DFT results

NbO(PO4) (space group Cmc21) by r2SCAN => heat of formation -2.69 eV per atom
Pt5Cd3 (space group Cmmm) by r2SCAN => cell volume per atom 16.5 Å^3/atom
CaTa26C27 (space group Fm-3m) by r2SCAN => cell volume per atom 11.2 Å^3/atom
AlGeS (space group R-3m) by DD-r2SCANH with spin-orbit coupling => Eg^dir − Eg (DD-r2SCANH) 0.28 eV
Na2ThOs4Si4 (space group I4/mmm) by r2SCAN => bulk modulus B 90 GPa
NaReO3 (space group Pm-3m), (310) surface by PBEsol => surface energy per unit area 1.15 J/m^2
GaHfSe3 (space group R3m) by r2SCAN+rVV10 => calculated band gap 0.54 eV
TiFeGe (space group Pnma), without spin polarization by r2SCAN => heat of formation -0.38 eV per atom
HeSc7As7 (space group R3), no spin by r2SCAN => density 4.73 g cm⁻³, cohesive energy per atom 4.54 eV per atom, DOS at the Fermi level 0.094 per eV per atom
HfTi8Si15O48 (space group P1) by r2SCANh => cell volume per atom 11.8 Å^3/atom
Nb3F7 (space group I4/mmm) by r2SCAN+rVV10 => cell volume per atom 13.8 Å^3/atom
Ti2ZnSb3 (space group P-4m2) by r2SCAN => E_hull (compound itself excluded from the hull) 40 meV atom⁻¹, DOS at the Fermi level 0.53 per eV per atom
yttrium sulfofluoride (YSF) (space group P213) by r2SCAN+rVV10 => density 4.16 g cm⁻³, E_hull (compound itself excluded from the hull) 51 meV atom⁻¹, cohesive energy per atom 6.12 eV per atom; vs measured: YSF (hexagonal β, P63/mmc): density = 3.97 g/cm³ (X-ray density)
LaBiSb (space group Cmcm) by r2SCAN+D4 => heat of formation -0.90 eV per atom
beta-MnTe2O5, neutral O-site vacancy (V_O), at the O-rich extreme by r2SCAN+U => E_form 3.02 eV
mercury gallium sulfide (HgGa2S4) (space group I-4), (110) surface plane by r2SCAN+rVV10 (remark: a learned potential puts a cut that couldn't be used 0.12 J/m² lower) => depth of the valence band maximum below the vacuum level in semilocal DFT 7.14 eV, electron affinity χ from a semilocal functional 4.98 eV
Ti5V4C6 (space group C2/m), (13-2) surface by r2SCAN => surface energy per unit area 2.26 J/m^2
LiBeB5As (space group P21/c) by HSE06 => calculated band gap 2.52 eV
Al8O7Cl8 (space group Pmm2) by r2SCAN+rVV10 => cell volume per atom 15.2 Å^3/atom
BiTa3O9 (space group P-3m1) by r2SCAN => mean specific surface energy of the Wulff polyhedron 0.50 J/m^2, relative area of the most exposed facet family in the Wulff construction 46 %, ECS flatness 2.58, elongation of the equilibrium crystal shape 1, ECS sphericity 0.80, nanoparticle formation energy (size 5 nm) -2.646 eV per atom
HfTi2N3 (space group C2/m), pair: Hf Ti by PET-MAD, in a cluster expansion on structures that the potential relaxed and DFT didn't => proportion of antisites at 1000 K predicted by a cluster expansion of machine learning interatomic potential energies 66.7 %, E_ord (MLIP-CE) 1 meV atom⁻¹
CaScSiO4(OH) (space group P212121), without spin polarization by r2SCAN => heat of formation -3.05 eV per atom
Zr3GeO8 (space group I-42m) by HSE06 => calculated min. direct gap 5.93 eV
Rh7In3 (space group C2/m) by r2SCAN => cell volume per atom 15.4 Å^3/atom